Computed values

| Formula | Space group | System | Method | Remark | Result |
|---|---|---|---|---|---|
| MgLaTl | P-62m | -0.8% uniaxial strain along [11-20] | DFT (PBE) | doubtful | DOS near E$_{F}$ (about ±0.2 eV) 0.268 states/eV per atom |
| PtNi$_{3}$Pb$_{4}$ | R3m | - | DFT-LDA | - | DOS near E$_{F}$ (about ±0.2 eV) 0.534 states/eV per atom |
| LiMgAuSn | F$\bar{4}$3m | - | DFT (PBEsol) | - | DOS near E$_{F}$ (about ±0.2 eV) 0.172 states/eV per atom; ⟨v$_{F}$⟩ 8.101 10⁵ m/s; G$_{H}$ 19.52 GPa; modulus of elasticity (Hill average) 53.60 GPa; elastic stiffness constant C$_{11}$ 76.90 GPa; elastic stiffness constant C$_{12}$ 66.85 GPa |
| Ga$_{2}$NP | P3m1 | - | DFT-LDA | - | DOS near E$_{F}$ (about ±0.2 eV) 0.085 states/eV per atom |